Compound & Symmetry & Method & a-axis length [Å] & Unit cell dimension b [Å] & Cell parameter along the c axis [Å] & Mass density [g/cm^3] & Nearest-neighbor distance averaged over all atoms [Å] & Mean spacing of neighbouring layers [Å] \\
\hline
WMoTe4 & Pmma & rev-vdW-DF2 & 14.09 & 3.536 & 6.125 & 8.604 & 2.733 & 7.042 \\